Calculated properties

crystal, space group, system, theory, result
BaH2O7Cl2, C2/c, "selenium substituting for chlorine, sublattice concentration 1/4", DFT (PBEsol), net spin moment of the cell 1 μB; largest spin moment on one atom 0.209 μB
V3GaC, Cmcm, "B substituting for C, 1 in 6", hybrid DFT (HSE06), density of states within about 0.4 eV of the Fermi level 0.400 states/eV per atom
NaVO2F2, P2_1, "tantalum substituting for vanadium, sublattice concentration 1/4", hybrid DFT (HSE06), substitution energy -1.8 eV
TiPtAu, -, "slab cut parallel to the (001) plane, thickness ≈ 8 Å, indices referred to the ordered cell, Cu substituted for the outermost Au", DFT (PBEsol), mean distance to the nearest neighbour 2.579 Å; height between the outermost atoms 6.691 Å; distance from a replaced site to the nearest atom of the rest of the film 2.550 Å